O-doped Si₃Ge (P-4m2, 2.08% of Si sites substituted, 7.5×10²⁰ cm⁻³), ordered alloy, periodic array of neutral dopants, site beside 2 Si and 2 Ge, at the undoped r2SCAN lattice, site symmetry mm2, no spin-orbit coupling by HSE06 on r²SCAN geometries (remark: not checked against measurements) → calculated ⟨E⟩ − Ev of the impurity band in the bandgap 0.92 eV, calculated bottom of the impurity band in the band gap, measured from the valence band maximum 0.71 eV, calculated highest energy of the in-gap dopant band relative to the VB edge 1.13 eV, electron filling of the in-gap dopant band 0.0 %, O character of the in-gap impurity band 1 %, weight on the first coordination shell of O of the impurity band (IB) within the bandgap 48 %
a-Ga₂O₃, Ga atom (bonded to 5 O; 3.44 Å from the defect) at an O vacancy holding one H (charge -1; as H on metal; the missing O was bonded to 3 Ga; nearest metals Ga at 1.6 Å, Ga at 1.9 Å, Ga at 2.1 Å, Ga at 3.2 Å and Ga at 3.4 Å) by r²SCAN (remark: not checked against measurements; a learned potential made the glass; metals trap two of the electrons; without the cell's charged background, about 0.2 eV higher per unit of positive charge; with the core hole its sign may differ) → initial-state gallium 1s core-electron binding energy minus its mean value in the film without defects -0.03 eV, initial-state Ga 1s core-level binding energy shift relative to the same atom in the defect-free structure 0.03 eV
monoclinic HfO₂ (P2₁/c), As(Hf), charge +1, no free-carrier scattering, averaged over directions by HSE06 (partly with r²SCAN force constants) + T-matrix and Boltzmann transport (remark: the same calculation in r2SCAN missed its lab check on dopants that give free carriers; the defect's scattering is probably a little low; the host's anharmonic force constants fit less well than usual) → defect concentration for a 10% reduction in lattice thermal conductivity at 300 K 5.7e+19 cm⁻³, defect concentration for a 50% reduction in lattice thermal conductivity at 300 K 9.5e+20 cm⁻³
bixbyite In2O3 (Ia-3), Al on In's site next to Mo on In's site, charge +2, spin 1/2, on the In site with 6 O at a mean 2.18 Å and the In site with 6 O at a mean 2.19 Å, about C1 symmetry, nucleus: Mo with 6 O at 1.81 to 2.24 Å, part of the defect and with the most spin by HSE06 → net spin within the atom's Voronoi cell 0.823 electrons, integrated s spin density inside the atomic PAW sphere 0.003 electrons, atomic d spin population ρd (PAW sphere) 0.761 electrons, atomic f spin population ρf (PAW sphere) 0.001 electrons
excess boron atom in a-Ru₅₀Ta₅₀, in one cell, at the highest saddle of the easiest endless path, with nearby atoms Ru 2.05, Ru 2.07, Ta 2.21, Ta 2.22, Ru 2.50, Ta 2.51, Ta 2.70 Å away, without zero-point energy by PBEsol on rescaled r²SCAN geometries (remark: not checked against measurements; one hop may have a higher saddle; an unconverged hop may be higher; a learned potential made the glass) → permeation activation energy per atom, from α-rhombohedral B 0.67 eV, activation energy for diffusion 2.01 eV
interstitial H near the interface of Al2O3 on cation-terminated In0.5Ga0.5As(001), 4.4 Å into the amorphous Al2O3 from interface 1, the upper cation-terminated (001) face of In0.5Ga0.5As against Al2O3, bonded to 1 O at charge +1, bonded to 1 Al at charge -1 by HSE06 (remark: one site in one model; shallow levels aren't counted; its depth differs with its charge) → thermodynamically stable charge state for all Fermi levels in the In₀.₅Ga₀.₅As gap 1 e
nitrided SiO₂ layer on the basal faces of 4H-SiC, C atom (bonded to 1 H at 1.09 Å and 3 Si at 1.98 to 2.02 Å; 4.5 Å from the defect's centre; 0.5 Å into the amorphous SiO2 from the interface at the Si face (0001) of 4H-SiC) at an O vacancy with added 2 H (charge 0; 1.3 Å into the amorphous SiO2 from the interface at the Si face (0001) of 4H-SiC) in a stack by HSE06 ΔSCF (remark: atoms' shifts narrowly missed their lab check; one small model of the interface) → C 1s chemical shift relative to the same atom in the absence of the defect 0.01 eV
NiSi (Pnma), I migration by the interstitial mechanism, at rest I takes a site of Si and pushes that atom out, at the highest saddle for diffusion in three dimensions, I next to 2 Ni and 5 Si, host Ni/Si displaced off the lattice sites by r²SCAN → I LVM energy (lowest of 3 modes, fixed host) 14 meV, I LVM energy (middle of 3 modes, fixed host) 16 meV, ħω_max of the three I modes (fixed host) 21 meV
alpha-quartz SiO₂, C(Si)–Vac(O), net spin 1 μB at charge +1 and 0 μB at charge 0, in a metastable form at charge +1 by r²SCAN + one-dimensional multiphonon theory with HSE06 coupling (remark: one charge is never the lowest (negative U); one vibration describes it poorly; from an extrapolated curve; such values missed their lab check badly, and real capture can be far faster) → hole-capture cross section of the 0 charge state at 300 K, direct multiphonon process 2.4e-15 cm²
amorphous mixed oxide of indium, gallium and zinc in the atomic proportions 2:1:2, O atom (bonded to 1 In and 2 Ga at 1.84 to 2.05 Å), defect-free, quenched sample 6 by r²SCAN (remark: such values missed their lab check; a learned potential made the glass; the sign means little, as η is near 1) → oxygen-17 quadrupolar coupling C_Q 4.08 MHz, EFG tensor asymmetry 0.99
Ti(0001) with 3.4×10¹⁴ cm⁻² Cl adsorbed on the terrace, etch step *TiCl3 + *Cl → TiCl4(g) (the Ti is an adatom, and takes Cl from the terrace), 1.19 nm² cell by r²SCAN+rVV10 (remark: r2SCAN+rVV10's magnetism here may be an artefact; the saddle covers only part of the step) → ZPE(TS) − ZPE(IS) 0.00 eV
the gas-phase dissociative ionization e⁻ + YPhCl2 → YCl2 + Ph⁺ + 2 e⁻ by B2GP-PLYP-D3(BJ)//ωB97X-D3(BJ) (remark: not checked against measurements) → reaction threshold energy from thermochemistry at 0 K 11.63 eV
amorphous InGaO_x (In/Ga = 1/5), Ga atom (bonded to 4 O; 2.88 Å from the defect) at interstitial H (charge -1; as H on metal; nearest metals Ga at 1.5 Å, Ga at 2.7 Å, Ga at 2.9 Å, In at 3.2 Å and Ga at 3.3 Å) by HSE06 on r²SCAN geometries (remark: such values missed their lab check; a learned potential made the glass; usually not the lowest form at this charge; includes a lasting rearrangement of the glass) → NQCC C_Q for Ga-71 -17.2 MHz
amorphous InZnO_x (In/Zn = 2/1), Zn atom (neighbours O at 1.87, 1.94 and 2.00 Å; nearest metal In at 2.96 Å; 2.36 Å from the defect) at an O vacancy with one H 2.7 Å away (charge 0; as H on metal; the missing O was bonded to 3 In; the metals nearest to the vacant site are In at 1.7 Å, Zn at 2.4 Å, In at 2.5 Å, Zn at 2.5 Å and Zn at 3.2 Å) by LAK on r²SCAN geometries (remark: a learned potential made the glass; the structure isn't a minimum in HSE06; it may ionize in a larger cell; this form is never the stable one in HSE06) → local s spin magnetization inside the PAW sphere -0.004 electrons, p-electron spin moment of the atom within its PAW sphere 0.009 electrons, spin-up minus spin-down d occupation in the atom's PAW sphere 0.019 electrons
the reaction Sc(cyclo[CCHCHCHCH])CpCl* → ScCpCl* + cyclo[CCHCHCHCH]* on Sc/Si-terminated ScSi(010) (axes c < a < b) by harmonic transition-state theory on r²SCAN+rVV10//rev-vdW-DF2 (remark: the same calculation in rev-vdW-DF2 missed its lab check on barriers; the saddle has no imaginary mode on a rigid slab; DFT didn't follow the whole path) → log10(kf/s⁻¹) at 200 °C -1.6, log10(kf/s⁻¹) at 300 °C 1.0, log10(kf/s⁻¹) at 400 °C 2.8, log10(k_rev/s⁻¹) at 300 °C, per site at unit coverages 8.9
zinc-blende SiGe (F-43m), Ga on Si's site next to Ga on Si's site, an ordered alloy, charge -1, spin 1/2, about C2v symmetry, nucleus: Ge with 2 Si at 2.37 Å and 2 Ga at 2.44 Å, with the most spin by HSE06 (remark: the cell is far too small for this state) → net spin within the atom's Voronoi cell 0.112 electrons, integrated s spin density inside the atomic PAW sphere 0.001 electrons, atomic p spin population ρp (PAW sphere) 0.070 electrons, atomic d spin population ρd (PAW sphere) 0.002 electrons
HfF4(-111), reaction Hf(OCH3)* + 3 F* → Hf vacancy + HfF3(OCH3)(g) at a top Hf atom (originally bonded to 6 F), 1.78 nm² cell by ωB97M-V//r²SCAN+rVV10 (remark: not checked against measurements) → desorption energy (E_des) of the etch product 3.24 eV
in-plane Hf diffusion at the Cu(111)/TiN(111) coincidence interface (Ti-terminated TiN), matched at 4:3 surface cells, rotated by 30°, TiN strained by -2.4% and -2.4% by RPBE (remark: the same calculation in r2SCAN missed its lab check; an idealized interface) → segregation energy referenced to the solute's lowest-energy site in bulk Cu (negative values favor segregation) -0.13 eV
V_N–Cl complex near the Al₂SiO₅/GaN(0001) interface, 1.5 Å into the GaN from interface 1, the Ga face, (0001), of GaN against Al2SiO5 by HISS (remark: one site in one model; the defect moves or rebonds away from this site; includes a wider rearrangement of the stack; not checked against measurements) → energy change upon passivation, with atoms supplied by or released as Cl₂ molecules and the Fermi energy at the center of the GaN bandgap (negative when exothermic) 0.10 eV, reaction energy of passivation by HCl with 1/2 H₂ released (negative if exothermic), EF at mid-gap of GaN 1.12 eV
Pca2_1 HfO₂ (100) slab in vacuum (6 cation layers), polar axis c, 1×2 cell, bare, doped with 1 Zr for Hf per 51 Å² cell, dopants in the second cation layer by PBEsol on r²SCAN+rVV10 geometries (remark: not checked against measurements) → solution energy (taking up monoclinic ZrO2 and giving off monoclinic HfO2) -0.028 eV per Zr, change in vacuum-level offset upon doping (face nearer the dopants minus far face) -0.04 eV
wurtzite GaN (P63mc), Ge on Ga's site next to a vacancy of Ga, net spin 3 μB at charge +1 and 2 μB at charge 0 by DD-r²SCAN (remark: the spin is unsure; such values missed their lab check) → E_rel (q = +1, from the q = 0 geometry) 0.62 eV, Huang-Rhys parameter for charge state +1, from the relaxed geometry of charge state 0 15, effective phonon energy at charge +1, +1/0 configuration coordinate 35 meV, E_rel (q = 0, from the q = +1 geometry) 0.57 eV, Huang-Rhys parameter for charge state 0, from the relaxed geometry of charge state +1 14, effective phonon energy at charge 0, +1/0 configuration coordinate 36 meV
cubic diamond (C), Ag(C), charge 0, spin 3/2, about Td symmetry, nucleus: Ag with 12 C at 1.90 to 2.58 Å, part of the defect and with the most spin by HSE06 → net spin within the atom's Voronoi cell 0.527 electrons, integrated s spin density inside the atomic PAW sphere -0.016 electrons, atomic p spin population ρp (PAW sphere) 0.162 electrons, atomic d spin population ρd (PAW sphere) 0.286 electrons, atomic f spin population ρf (PAW sphere) 0.007 electrons
bare Pd(111), C atom (bonded to 3 H and N; one of 4 alike) of intact adsorbed SiMe2(NMe2)2, coverage 0.95 per nm² by RPBE ΔSCF on r²SCAN+rVV10 geometries (remark: not checked against measurements) → vacuum-referenced C 1s binding-energy shift (work function of the adsorbate-free surface added) vs. gas-phase SiMe2(NMe2)2 (C bonded to 3 H and N) -0.48 eV
H loss from CoH(PF₃)₄* to give Co(PF₃)₄* and H* on the Si-terminated (111) facet of CoSi₂ already carrying 16.1 Si adatoms per nm², 1.49 nm² cell by optB88-vdW//rev-vdW-DF2 (remark: the same calculation in rev-vdW-DF2 missed its lab check on clean surfaces' barriers; no saddle, and the path may rise further) → energy barrier of the proposed pathway from the adsorbed reactant 0.24 eV, top of the proposed energy profile, with the gas-phase reactant as the zero of energy -0.48 eV
InMe3 adsorbed on fluorinated wurtzite ZnO(0001), with 5.6 bridging F per nm², coverage 0.92 per nm², intact by r²SCAN+rVV10 (remark: the slab has an unscreened polarization field; at best metastable, as a reacted form is lower in r2SCAN+rVV10; a bond of the surface opens) → E_def(surface) 2.01 eV, deformation energy of the adsorbate 2.04 eV, interaction energy of the deformed adsorbate and surface -5.65 eV, nonlocal dispersion contribution to the adsorption energy -0.47 eV
clean InN(0001)-2×2 with In adatoms, reaction C3H8(g) → CH(CH3)2* + H* (dissociative adsorption; CH(CH3)2 goes to the In adatom and H to the In rest atom) at an adatom and the nearest rest atom (bare In and bare In), 1.30 nm² cell by transition-state theory on rev-vdW-DF2//r²SCAN+rVV10 (remark: r2SCAN+rVV10 missed its lab check on barriers; its electronic state is in doubt; the path was followed in a higher electronic state; the surface has already gained unpaired spins) → base-10 logarithm of the rate constant (s⁻¹) at 400 °C, with the adsorbed state as the initial state 0.3, base-10 logarithm of the rate constant (s⁻¹) at 550 °C, with the adsorbed state as the initial state 2.4, base-10 logarithm of the rate constant (s⁻¹) at 700 °C, with the adsorbed state as the initial state 3.9
hexagonal La2O3 (P-3m1), F on O's site next to Si on La's site, charge +1, spin 1/2, on the O site with 6 La at a mean 2.73 Å, about C1 symmetry by PBEsol on HSE06 geometries (remark: this charge is never the stable one; the cell is far too small for this state) → N↑ − N↓ summed over all F atoms 0.00 electrons, N↑ − N↓ summed over all La atoms 0.58 electrons, N↑ − N↓ summed over all O atoms 0.41 electrons, N↑ − N↓ summed over all Si atoms 0.00 electrons
W (Im-3m), free-standing 1.12 nm thick (110) film, 5 atomic layers, with 7 O atoms/nm² adsorbed in an ordered layer on the top face, 300 K, current along [1-1-1] by r²SCAN (remark: not checked against measurements) → ballistic conductance per unit width for a Fermi level shift of -0.2 eV 10.6 G₀/nm, ballistic conductance per unit width for a Fermi level shift of -0.1 eV 11.0 G₀/nm, ballistic conductance per unit width for a Fermi level shift of +0.1 eV 12.3 G₀/nm, ballistic conductance per unit width for a Fermi level shift of +0.2 eV 12.7 G₀/nm
SnO₂ (tetragonal, P42/mnm) with 4.17% Te occupancy of the Sn site (1.1×10²¹ cm⁻³), periodic array of neutral dopants, at the undoped r2SCAN lattice, no spin-orbit coupling by HSE06 on r²SCAN geometries (remark: not checked against measurements; the conduction band edge is ill-defined) → ΔE of the lowest split CBM level (doped minus undoped) -1.336 eV, spectral weight of the lowest sublevel of the split CBM 44 %, doping-induced shift of the second-lowest level of the split conduction band edge 0.680 eV, CB-edge spectral weight in the 2nd-lowest split level 55 %
SiHI2 adsorbed on Co/Si-terminated CoSi(100) precovered with 13.7 Si per nm², 1.17 nm² cell by rev-vdW-DF2 → shortest bond from adsorbate Si to surface Si 2.34 angstrom, largest I-Si bond length inside the adsorbate 2.49 angstrom, r(Si–H) within the adsorbate 1.49 angstrom
isolated Au adatom at the B-type step (triangular microfacet) on Re(0001) by transition-state theory on r²SCAN+rVV10 (remark: this method missed its lab check on barriers) → Γ_hop per path for step descent at 25 °C 2.2e+10 s⁻¹
reactant complex of the gas-phase protolysis Rh(EtCp)(chd) + HCOOH → Rh(HCOO)(chd) + EtCpH, singlet; EtCpH: 1-ethylcyclopentadiene, chd: 1,3-cyclohexadiene by r²SCAN-D4//ωB97X-D3(BJ) (remark: not checked against measurements) → enthalpy relative to the separated reactants at 298 K -33.0 kJ mol⁻¹